1. VTe2, two-dimensional crystal, two monolayers in the same orientation, tellurium above tellurium: WC magnetic moment 0.33 μB per atom
2. Bi2MnTe4, two-dimensional crystal, bilayer, 0° twist, Te over deeper-lying Te: PBE+rVV10L+U magnetic moment 0.71 μB per atom